First-principles data

compound, case, functional, remark, result
reaction Rh(acac)(CO)2* → Rh(CO)2* + acac* on Rh(111) precovered with 5.1 O per nm², "1.57 nm² cell, acac: acetylacetonate", harmonic transition-state theory on r2SCAN+rVV10//rev-vdW-DF2, "the same calculation in rev-vdW-DF2 missed its lab check on clean surfaces' barriers; the barrier may be too high, as the path starts above the reactants' lowest state; the slab's lower magnetic state isn't used; may be too fast, as any rise to the separated fragments isn't counted", "log₁₀ of the forward rate constant kf (s⁻¹) at 200 °C -1.0; log₁₀ of the forward rate constant kf (s⁻¹) at 300 °C 1.6; log₁₀ of the forward rate constant kf (s⁻¹) at 400 °C 3.5; base-10 logarithm of the reaction probability per incident gas molecule at 300 °C, if not blocked by the layer 0.0"
surface decomposition of SiH₂I₂* to SiHI₂* + H* on the Si termination of TaSi₂(10-12), -, harmonic transition-state theory on optB88-vdW//rev-vdW-DF2, the same calculation in rev-vdW-DF2 missed its lab check on barriers; it probably has a faster way to split; no saddle was found on the path, "log₁₀ of the forward rate constant kf (s⁻¹) at 200 °C 11.4; log₁₀ of the forward rate constant kf (s⁻¹) at 300 °C 11.7; log₁₀ of the forward rate constant kf (s⁻¹) at 400 °C 11.9; log10 kb (s⁻¹ per site, unit coverages) at 300 °C 8.2; common logarithm of the reaction probability per molecule striking the surface from the gas at 300 °C 0.0"
reaction H2* + O* → OH* + H* on Mo/Si-terminated tetragonal MoSi2(110), -, harmonic transition-state theory on optB88-vdW//rev-vdW-DF2, the same calculation in rev-vdW-DF2 missed its lab check on barriers, "log10 of the forward rate constant in s⁻¹ at 200 °C, per site at unit coverages 1.5; log10 of the forward rate constant in s⁻¹ at 300 °C, per site at unit coverages 3.3; log10 of the forward rate constant in s⁻¹ at 400 °C, per site at unit coverages 4.7; log10 kb (s⁻¹ per site, unit coverages) at 300 °C 8.6"
the reaction IrF2* + H* → IrF* + HF* on Ir(211), -, harmonic transition-state theory on r2SCAN+rVV10//rev-vdW-DF2, the same calculation in rev-vdW-DF2 missed its lab check on barriers, "log10 of the forward rate constant in s⁻¹ at 200 °C, per site at unit coverages 4.0; log10 of the forward rate constant in s⁻¹ at 300 °C, per site at unit coverages 5.6; log10 of the forward rate constant in s⁻¹ at 400 °C, per site at unit coverages 6.8; log10 kb (s⁻¹ per site, unit coverages) at 300 °C 7.0"